Computed values

- CrNb2CN2 (space group No. 71), (010) in-plane biaxial strain of +3%, no out-of-plane cell relaxation: r²SCAN magnetic moment per atom 0.00 μB per atom
- Zr2S (space group No. 164): PBEsol (remark: without LO-TO splitting) ω_max(Γ) 376 cm^-1
- CuAlBr4 (space group No. 82): r²SCAN a 5.799 Å, length of lattice vector c 10.56 Å, mass density 3.834 g/cm³, mean NN distance 2.344 Å, average nearest-neighbor distance around Cu (CN = 4) 2.454 Å
- CdSiF6 (space group No. 148), -1% biaxial strain parallel to (10-10): SevenNet-0 (machine-learned potential) mean atomic volume 13.4 Å^3/atom